DFT results

When the hydrogen-magnesium pair (H(i)–Mg(Al)) in α-Al2O3 in R-3c, no. 167 (charge +1, spin 1/2, about C1 symmetry, nucleus: Al with 6 O at 1.84 to 2.05 Å, 1.99 Å from the atom with the most spin) is calculated with DD-PBE0 on HSE06 geometries (remark: this charge is never the stable one; the sign means little, as η is near 1), the ²⁷Al CQ is -5.94 MHz.